Calculated properties

When the (101̄1) face of vanadium nitride (VN) (P6₃/mmc) is calculated with r2SCAN, the surface energy γ is 2.4 J/m^2.
We ran r2SCAN on Mg₃₂TeSe₂₅S₆ (101̄0) (P6̄m2) and found that its surface energy γ is 0.6 J/m^2.
We ran r2SCAN on LaLu(CN₂)₃ (112̄0) (R3c) and found that its surface energy γ is 0.6 J/m^2.
We ran r2SCAN on CaPbMgTe₃ (111) (C2/m) and found that its surface energy γ is 0.3 J/m^2.
We ran r2SCAN on Ag₃Sn₅P₆ (001) (I4̄2m) and found that its surface energy γ is 0.7 J/m^2.
When the (0001) surface of Sc4Zr9S24 (P-31m) is calculated with r2SCAN+rVV10, the surface energy γ is 0.3 J/m^2.
We ran r2SCAN on the (0001) surface of Cd2Al2C (R-3m) and found that its surface energy γ is 0.9 J/m^2.
We ran PBEsol on RuSiAsP (100) (Pmc2₁) and found that its surface energy γ is 1.4 J/m^2.